Calculations on Hg$_{3}$CdTe$_{4}$ (space group Amm2) (+1.8% shear deformation between [001] and [100]) with PET-MAD-S 1.6 (machine-learned potential) yield a min. optical phonon freq. at Γ (imag. as negative) of 13.24 cm⁻¹.

Calculations on dilithium peroxide (LiO) (space group P4$_{2}$/mnm) (under 3 GPa) with LDA yield a min. optical phonon freq. at Γ (imag. as negative) of 49.50 cm⁻¹, a mean electronic dielectric constant ε$_{∞}$ of 2.668, a directionally averaged long-wavelength refractive index of 1.633 and a birefringence (n$_{e}$ − n$_{o}$) of -0.159.

Calculations on Ca2SF2 (space group P-3m1) with HSEsol yield a min. optical phonon freq. at Γ (imag. as negative) of 160.3 cm⁻¹.

Calculations on RbCs2TeF (space group P4/mmm) with PBEsol yield a min. optical phonon freq. at Γ (imag. as negative) of 29.96 cm⁻¹.